DFT results

Formula	Space group	System	Functional	Remark	Result
BaAg2InSe4	I-42m	neutral Ba vacancy, 32-atom cell	HSE12s	doubtful: the average over energy may be far from the value at the Fermi level itself, and can even change the other way	density of states within about 0.4 eV of the Fermi energy 0.269 states/eV per atom
Ti6Ga2C	#189	Nb_Ti (14-fold site), 1/18 substitution	HSE06	-	density of states within about 0.4 eV of the Fermi energy 0.450 states/eV per atom
ZrInSb2	#38	Y_Zr, 1/6 substitution	r2SCAN+rVV10	-	density of states within about 0.4 eV of the Fermi energy 0.356 states/eV per atom
La3Ga4	#71	-	r²SCAN	-	density of states within about 0.4 eV of the Fermi energy 0.719 states/eV per atom; Voigt–Reuss–Hill shear modulus 34.63 GPa; E_VRH 86.21 GPa; Hill-averaged Poisson ratio 0.245; longitudinal sound velocity vl (polycrystalline) 4.045 km/s; transverse elastic wave velocity in the polycrystal 2.351 km/s
WAl12	Im-3	-	HSEsol+SOC	-	density of states within about 0.4 eV of the Fermi energy 0.260 states/eV per atom
NbC	#187	-	WC	-	density of states within about 0.4 eV of the Fermi energy 0.756 states/eV per atom
Ta2MoOs	#225	-	r²SCAN	-	density of states within about 0.4 eV of the Fermi energy 0.273 states/eV per atom
Mn3Zn2Ga2	#12	neutral v_Ga, 28-atom supercell	PBEsol	-	density of states within about 0.4 eV of the Fermi energy 0.786 states/eV per atom; spin polarisation near the Fermi level -25.08 %; total spin moment per cell 33.63 Bohr magnetons; largest local spin magnetic moment μ_spin 3.010 Bohr magnetons
CuTaNbSb3	I212121	-	r²SCAN	-	density of states within about 0.4 eV of the Fermi energy 0.524 states/eV per atom; mixing enthalpy with respect to P-4m2 CuNb2Sb3 and P-4m2 CuTa2Sb3 -1.386 meV atom⁻¹
Y2Pt3PdGa2	P3m1	neutral Pt vacancy (next to 3 Ga, 4 Pt and 4 Y), 32-atom cell	r2SCAN+rVV10	-	density of states within about 0.4 eV of the Fermi energy 0.486 states/eV per atom
EuAg4In8	#12	Li_Ag, 1/8 substitution	PBEsol	-	density of states within about 0.4 eV of the Fermi energy 0.586 states/eV per atom; spin polarisation near the Fermi level 42.36 %; total spin moment per cell 13.96 Bohr magnetons; largest local spin magnetic moment μ_spin 6.886 Bohr magnetons
CaY2HfAs4	P2/m	Bi substituting for Ca, 1 in 4	r2SCAN+SOC	-	density of states within about 0.4 eV of the Fermi energy 0.130 states/eV per atom
Ba2Pd3AuSn4	#115	neutral Pd_i, 30-atom supercell	HSE06	-	density of states within about 0.4 eV of the Fermi energy 0.412 states/eV per atom
Fe12PtPd3	Im-3m	-	PBEsol	-	density of states within about 0.4 eV of the Fermi energy 1.196 states/eV per atom; spin polarisation near the Fermi level -39.02 %; largest local spin magnetic moment μ_spin 2.696 Bohr magnetons
HfNi2ZnAl4	#139	neutral Hf_Zn, 32-atom supercell	PBEsol	-	density of states within about 0.4 eV of the Fermi energy 0.418 states/eV per atom
ZrSnS2Se2	-	Al_Sn in a sheet, with 25% aluminum and -0.5% equibiaxial strain in the sheet plane	PBEsol	-	density of states within about 0.4 eV of the Fermi energy 0.322 states/eV per atom
SrIr2Si2	#139	neutral v_Si, 45-atom supercell	r2SCAN+SOC	-	density of states within about 0.4 eV of the Fermi energy 0.316 states/eV per atom
MnPt2Al4	#166	neutral Al_i, 28-atom supercell	MS-PBEl	-	density of states within about 0.4 eV of the Fermi energy 0.444 states/eV per atom; spin polarisation near the Fermi level -22.69 %; total spin moment per cell 10.9 Bohr magnetons; largest local spin magnetic moment μ_spin 3.462 Bohr magnetons
YAgAl2	#12	neutral v_Y (20-fold site), 36-atom supercell	HSE06	-	density of states within about 0.4 eV of the Fermi energy 0.452 states/eV per atom
YB6	#221	In_Y, 1/8 substitution	r²SCAN	-	density of states within about 0.4 eV of the Fermi energy 0.106 states/eV per atom
ZrTi2TaN	#123	-	r²SCAN	-	density of states within about 0.4 eV of the Fermi energy 0.693 states/eV per atom
Ru4Al3B2	P4/mmm	Ga substituting for Al (next to 2 Al, 4 B and 8 Ru), 1 in 12	HSE06	-	density of states within about 0.4 eV of the Fermi energy 0.158 states/eV per atom
RuRhCoAl	P3m1	neutral Al-on-Rh antisite, 36-atom cell	PBEsol	-	density of states within about 0.4 eV of the Fermi energy 0.978 states/eV per atom; spin polarisation near the Fermi level -12.28 %; largest local spin magnetic moment μ_spin 1.691 Bohr magnetons
YNi4Zn8	#12	neutral N_i, 26-atom supercell	optPBE-vdW	-	density of states within about 0.4 eV of the Fermi energy 0.436 states/eV per atom